Calculations on a Zn atom (neighbours O at 1.93, 1.98 and 1.99 Å; nearest metal Ga at 2.99 Å; 2.12 Å from the defect) at an O vacancy (charge +1; the missing O was bonded to 1 In, 1 Ga and 2 Zn; nearest metals Ga at 1.8 Å, Zn at 2.1 Å, Zn at 2.5 Å, In at 2.6 Å and Ga at 3.5 Å) in a-InGaZnO4 obtained at a quenching rate of 3 K ps⁻¹ with r2SCAN (remark: not checked against measurements; a learned potential made the glass; it may ionize in a larger cell; the isotropic part lacks core polarization; this form is never the stable one in HSE06) yield an A_iso(⁶⁷Zn) of 166 MHz, a smallest-magnitude principal value of the ⁶⁷Zn hyperfine tensor of 158 MHz, an intermediate-magnitude principal value of the ⁶⁷Zn hyperfine tensor of 159 MHz and a largest-magnitude principal component of the zinc-67 hyperfine interaction of 181 MHz. Calculations on a Zn atom (neighbours O at 1.96, 2.03 and 2.06 Å; nearest metal Zn at 2.55 Å; 4.14 Å from the defect) at an O vacancy holding one H (charge 0; as H on metal; the missing O was bonded to 1 Ga and 2 Zn; nearest metals Ga at 1.6 Å, Zn at 2.1 Å, Zn at 2.9 Å, Zn at 3.1 Å and Zn at 3.5 Å) in a-GaZnO (Ga:Zn = 1:5) with LAK on r2SCAN geometries (remark: not checked against measurements; a learned potential made the glass; the isotropic part lacks core polarization; this form is never the stable one in HSE06) yield an A_iso(⁶⁷Zn) of 247 MHz, a smallest-magnitude principal value of the ⁶⁷Zn hyperfine tensor of 234 MHz, an intermediate-magnitude principal value of the ⁶⁷Zn hyperfine tensor of 237 MHz and a largest-magnitude principal component of the zinc-67 hyperfine interaction of 269 MHz.